TPSS run on WSiC2 (P3m1), P3m1 order with 38% unlike pairs (remark: doubtful: it includes the strain energy of another functional's geometry) finished: formation energy from the elements = 0.22 eV atom⁻¹
SCAN run on TaMoSe4, two-dimensional structure, +2% in-plane uniaxial strain perpendicular to the shortest lattice vector finished: average DOS within approximately ±0.2 eV of the Fermi level = 0.486 states/eV per atom